Calculated properties

According to vdW-DF2, Al3NiY3Zn2 (P-62m) (uniaxial [0001] strain of -1%) has a volume per atom of 20.6 Å3/atom.